## Sn₄Se₇S (R3m)
DFT-HSE06 results
remark: doubtful: it includes the strain energy of another functional's geometry
energy of mixing from SnSe2 and SnS2 in the R-3m structure: 3.114 meV/atom